Computed values

## 4H-SiC (P63mc), Al on Si's site, 4H polytype, hexagonal (h) Si site, charge -1, no free-carrier scattering, 1e20 defects/cm³, averaged over directions
r²SCAN + T-matrix and Boltzmann transport results
remark: this method missed its lab check on dopants that give free carriers
lattice thermal conductivity at 300 K (with only the defect's mass change): 428 W/(m K)